| compound | space group | case | expt. | theory | result |
|---|---|---|---|---|---|
| RuAsSe | #4 | - | - | HSE06 | calculated band gap 1.69 eV |
| α-osmium tetraphosphide (010) | #14 | 4.7 Å film | bulk OsP4 (h, triclinic, P-1): band gap 0.6 eV (powder, 450 to 500 K, thermal gap, twice the resistivity activation energy, resistivity vs temperature) | HISS | calculated smallest direct gap 1.155 eV |
| AuSnAs | C2 | (100) surface, 16.7 Å film | - | PBEsol | calculated band gap 0.00 eV |
| ordered TaWS1.5Se2.5 | #6 | neutral vacancy on the tungsten sublattice (next to 1 S and 5 Se), 24-atom cell | - | r²SCAN+SOC | density of states within about 0.4 eV of the Fermi level 0.442 states/eV per atom |